DFT results

tetragonal CaIrAl4Si2 in No. 123 by DFT (PBEsol) -> density of states within about 0.4 eV of the Fermi level 0.224 states/eV per atom
Hf4MoPd in P4/mmm, Ta substituting for Hf (next to 9 Hf, 1 Mo and 4 Pd), 1 in 16 by r2SCAN meta-GGA -> density of states within about 0.4 eV of the Fermi level 1.086 states/eV per atom
tetragonal YScNb2Ge2 in No. 99, neutral antisite scandium on the yttrium sublattice (ScY), calculated in a cell of 24 atoms by vdW-DF-cx -> density of states within about 0.4 eV of the Fermi level 0.804 states/eV per atom
ZrTi3N4 in Cmmm by TPSS -> density of states within about 0.4 eV of the Fermi level 0.420 states/eV per atom
W2Ga2Al7 in C2/m by rMS-RPBEl -> density of states within about 0.4 eV of the Fermi level 0.366 states/eV per atom
Ga3NPAs in Cm, Sb substituting for As (site 1 of 2), 1 in 6 by HSE06 hybrid DFT -> density of states within about 0.4 eV of the Fermi level 0.017 states/eV per atom
tetragonal Ti4TaN4 in No. 87, neutral missing nitrogen atom (VN), calculated in a cell of 36 atoms by HSE12s -> density of states within about 0.4 eV of the Fermi level 0.352 states/eV per atom
Au5SnAs2 in Immm by HSE06 hybrid DFT -> density of states within about 0.4 eV of the Fermi level 0.295 states/eV per atom
Sr2MgAu4Ge3 in C222 by r2SCAN meta-GGA -> density of states within about 0.4 eV of the Fermi level 0.383 states/eV per atom
HfZrCS in P-3m1, neutral C interstitial, 32-atom cell by HSE06 hybrid DFT -> density of states within about 0.4 eV of the Fermi level 0.203 states/eV per atom
D03 Cu3Al, substitutional cadmium on the aluminum site (CdAl), 12.5% Cd substitution by MS-B86bl -> density of states within about 0.4 eV of the Fermi level 0.269 states/eV per atom
tetragonal SrMnP in No. 129, substitutional chromium on the manganese site (CrMn), 1/8 substitution by r2SCAN meta-GGA (remark: doubtful: the run may have ended in a false, metastable or unconverged electronic or spin state) -> density of states within about 0.4 eV of the Fermi level 0.508 states/eV per atom, spin polarisation near the Fermi level -28.90 %, largest spin moment on one atom 2.650 μB
Co5Pt2Pd in Pmm2, Ag substituting for Pt (next to 6 Co, 4 Pd and 2 Pt), 1 in 8 by DFT (PBEsol) -> density of states within about 0.4 eV of the Fermi level 1.123 states/eV per atom, spin polarisation near the Fermi level -55.53 %, net spin moment of the cell 38.47 μB, largest spin moment on one atom 1.813 μB
orthorhombic V4Mo2MnFe in No. 25 by HSE06 hybrid DFT -> density of states within about 0.4 eV of the Fermi level 0.372 states/eV per atom, shear modulus (Hill average) 116.1 GPa, Young's modulus (Hill average) 302.0 GPa, highest zone-centre vibration of the computed cell 331.0 cm⁻¹, Poisson's ratio (Hill average) 0.301, longitudinal speed of sound in a polycrystal 7.055 km/s
tetragonal Ta4Ru5Zn in No. 123, neutral hydrogen interstitial (H(i)), calculated in a cell of 40 atoms by r2SCAN meta-GGA -> density of states within about 0.4 eV of the Fermi level 0.720 states/eV per atom
orthorhombic RbPdCuF5 in No. 74, neutral missing palladium atom (VPd), calculated in a cell of 32 atoms by r2SCAN meta-GGA -> density of states within about 0.4 eV of the Fermi level 0.172 states/eV per atom, spin polarisation near the Fermi level -47.13 %, net spin moment of the cell 2.002 μB, largest spin moment on one atom 0.884 μB
SnHg3Mg4S6Te2 in I4mm by r2SCAN meta-GGA -> density of states within about 0.4 eV of the Fermi level 0.140 states/eV per atom, energy of mixing from Hg2Mg2S3Te and Sn2Mg2S3Te in the P4mm structure 17.54 meV/atom
HfSe in P63/mmc, neutral Se vacancy, 36-atom cell by HSE06 hybrid DFT -> density of states within about 0.4 eV of the Fermi level 0.277 states/eV per atom
Hf4ZnGa in P4/mcc, Tl substituting for Ga, 1 in 4 by DFT (PBEsol) -> density of states within about 0.4 eV of the Fermi level 1.056 states/eV per atom
cubic Ti4Ni7Ge6 in No. 229, substitutional manganese on the nickel site (MnNi) (6-fold site), 1/14 substitution by vdW-DF3-opt1 -> density of states within about 0.4 eV of the Fermi level 0.814 states/eV per atom
cubic PdAl2 in No. 225 by optB88-vdW (remark: doubtful) -> density of states within about 0.4 eV of the Fermi level 0.345 states/eV per atom
tetragonal ScPd9Ag2 in No. 123 by r2SCAN meta-GGA -> density of states within about 0.4 eV of the Fermi level 0.778 states/eV per atom
cubic V4N in No. 221 by r2SCAN meta-GGA -> density of states within about 0.4 eV of the Fermi level 1.086 states/eV per atom, elastic constant C11 245.2 GPa, elastic constant C12 240.2 GPa, elastic constant C44 -44.34 GPa
cubic Ni3CuO in No. 221, substitutional cadmium on the copper site (CdCu), 1/8 substitution by r²SCAN+rVV10 -> density of states within about 0.4 eV of the Fermi level 0.948 states/eV per atom